{"formula": "CuCd2GaTe4", "sg": "I-42m", "xc": "the RPA on the bulk modulus (on r2SCAN's orbitals)", "bulk modulus in the random-phase approximation [GPa]": 47.5}
{"formula": "ordered Hg0.2Cd0.8S", "sg": "I-4", "xc": "the RPA on the bulk modulus (on r2SCAN's orbitals)", "bulk modulus in the random-phase approximation [GPa]": 67.4}
{"formula": "chalcopyrite CuGaTe2", "sg": "I-42d", "xc": "the RPA on the bulk modulus (on r2SCAN's orbitals)", "bulk modulus in the random-phase approximation [GPa]": 55, "lab value": "bulk modulus 44 GPa (chalcopyrite)"}
{"formula": "TiMoB", "sg": "Cmcm", "xc": "the RPA on the bulk modulus (on r2SCAN's orbitals)", "bulk modulus in the random-phase approximation [GPa]": 234}
{"formula": "Y3GaTe2", "sg": "Immm", "xc": "the RPA on the bulk modulus (on r2SCAN's orbitals)", "bulk modulus in the random-phase approximation [GPa]": 64}
{"formula": "ZrCoP", "sg": "Pnma", "xc": "the RPA on the bulk modulus (on r2SCAN's orbitals)", "bulk modulus in the random-phase approximation [GPa]": 209}
{"formula": "CdAl4Sb4S", "sg": "I-4", "xc": "the RPA on the bulk modulus (on r2SCAN's orbitals)", "bulk modulus in the random-phase approximation [GPa]": 57.9}
{"formula": "Mg3Rh2Cu", "sg": "Cmmm", "xc": "the RPA on the bulk modulus (on r2SCAN's orbitals)", "bulk modulus in the random-phase approximation [GPa]": 108}
{"formula": "Ir4ZnAl3", "sg": "Pmmm", "xc": "the RPA on the bulk modulus (on r2SCAN's orbitals)", "bulk modulus in the random-phase approximation [GPa]": 232.6}
{"formula": "Al", "sg": "Fm-3m", "xc": "the RPA on the bulk modulus (on r2SCAN's orbitals)", "bulk modulus in the random-phase approximation [GPa]": 85.2, "lab value": "bulk modulus 75.2 GPa"}
{"formula": "LaCu", "sg": "Pnma", "xc": "the RPA on the bulk modulus (on r2SCAN's orbitals)", "bulk modulus in the random-phase approximation [GPa]": 55}
{"formula": "Hf3PbC2", "sg": "P63/mmc", "xc": "the RPA on the bulk modulus (on r2SCAN's orbitals)", "bulk modulus in the random-phase approximation [GPa]": 165}
{"formula": "SrPd5", "sg": "P6/mmm", "xc": "the RPA on the bulk modulus (on r2SCAN's orbitals)", "bulk modulus in the random-phase approximation [GPa]": 117}
{"formula": "Sc3HfN4", "sg": "Cmmm", "xc": "the RPA on the bulk modulus (on r2SCAN's orbitals)", "bulk modulus in the random-phase approximation [GPa]": 232}
{"formula": "Sr5Bi2O2", "sg": "P4/mmm", "xc": "the RPA on the bulk modulus (on r2SCAN's orbitals)", "bulk modulus in the random-phase approximation [GPa]": 48.5}
{"formula": "Ca3Sn", "sg": "Pm-3m", "xc": "the RPA on the bulk modulus (on r2SCAN's orbitals)", "bulk modulus in the random-phase approximation [GPa]": 33.8}